Calculated properties

* ZnIn2SnO6 in R3: DFT-r2SCAN m$_e$* 0.20 m_0
* rhombohedral Y2 Zn17 in R$\bar{3}$m: revTPSS reflectance (589 nm) 62.63 %, refractive index at a wavelength of 589 nm 4.268, 589 nm extinction coefficient 4.235, refractive index at a wavelength of 193 nm 0.426, 193 nm extinction coefficient 2.082
* rhombohedral Au2 Ni1 Sn1 in R3m: MS0 density of states N(E) averaged over approximately E$_F$ ± 0.2 eV 0.553 states/eV per atom, average v$_F$ 6.202 10⁵ m/s
* cubic Bi3 Sc4 Se1 in Pm$\bar{3}$m, Immm chemical order, 50% hetero-pairs: DFT-PBEsol bulk elastic modulus 69 GPa
* trigonal Hf4 S4 Se6 Sn1 in P3m1, uniaxial strain ∥ [1$\bar{1}$00]: +3%: DFT-r2SCAN calculated VBM–CBM gap 0.63 eV
* Mg2Hg2S3Se in Cmm2: GAM lowest optical-branch frequency at the BZ center (negative for an imaginary mode) 26.64 cm^-1
* monoclinic Se3 V2 in C2/m, +1.6% [010] uniaxial strain, lateral dimensions fixed: rVV10 (remark: doubtful: the average over energy may be far from the value at the Fermi level itself, and can even change the other way) density of states N(E) averaged over approximately E$_F$ ± 0.2 eV 0.489 states/eV per atom
* trigonal Pt1 S6 Se2 Zr3 in P3m1, biaxial ε$_∥$ = -1.5%, (0001) plane: r²SCAN+rVV10 calculated direct band gap 1.330 eV